Computed values

With DFT-PBEsol, we obtain for a Zr-on-Y substitution in AlCSc2Y in P4/mmm (1 out of 8) (remark: doubtful: the average over energy may be far from the value at the Fermi level itself, and can even change the other way) a N(E) within ~0.4 eV of E_F of 0.380 states/eV per atom.
With DFT-PBEsol, we obtain for Ta3Ru in P4/mmm a N(E) within ~0.4 eV of E_F of 0.548 states/eV per atom.
With hybrid DFT (HSE06), we obtain for Ge substituting for Cu in SrCuO2 in Cmcm (1 in 8) a N(E) within ~0.4 eV of E_F of 0.127 states/eV per atom.
Calculations on a Cl-on-O substitution (site 2 of 3) in O5PW in C2/c (1 out of 20) with DFT (r2SCAN) yield a N(E) within ~0.4 eV of E_F of 0.421 states/eV per atom.
Calculations on MoSe8TiW2 in Pmm2 with vdW-DF-cx yield a N(E) within ~0.4 eV of E_F of 0.337 states/eV per atom.
Calculations on a neutral N interstitial in NbMoPt14 in P4/mmm (32-atom cell) with DFT (r2SCAN) yield a N(E) within ~0.4 eV of E_F of 0.778 states/eV per atom.
With hybrid DFT (HSE06), we obtain for a neutral Rh vacancy (site 1 of 3) in La2Rh4CuSn3 in P-4m2 (30-atom cell) a N(E) within ~0.4 eV of E_F of 0.460 states/eV per atom.
Calculations on Li substituting for Zn in BaZn2Bi2 in P-3m1 (1 in 12) with DFT-PBEsol yield a N(E) within ~0.4 eV of E_F of 0.234 states/eV per atom.
Calculations on HfWCr4 in F-43m with hybrid DFT (HSE06) yield a N(E) within ~0.4 eV of E_F of 0.580 states/eV per atom.
With TM, we obtain for B19 TiPt in Pmma a N(E) within ~0.4 eV of E_F of 0.991 states/eV per atom.
With vdW-DF-cx, we obtain for a neutral Cl interstitial in beta-technetium trichloride (32-atom supercell) a N(E) within ~0.4 eV of E_F of 0.668 states/eV per atom.
Calculations on an In-on-Au substitution (12-fold site) in AlAu5Mg in P4/mmm (1 out of 20) with DFT-PBEsol (remark: doubtful) yield a N(E) within ~0.4 eV of E_F of 0.268 states/eV per atom.